{"compound": "IrRu8", "space_group": "I4/mmm", "method": "SevenNet-l3i5 (machine-learned potential)", "volume per atom [Å³ per atom]": 14}